Calculated properties

r2SCAN+rVV10//rev-vdW-DF2 gives SiH2I adsorbed on Si-terminated tetragonal WSi2(112) precovered with 4.8 CH3 per nm² (periodic surface cell of 1.24 square nanometres) (remark: the same calculation in rev-vdW-DF2 missed its lab check on clean surfaces; the surface itself rearranges; an adsorbed state may be short-lived) an adsorption energy penalty vs. the clean surface (positive = weaker binding) of 0.61 eV.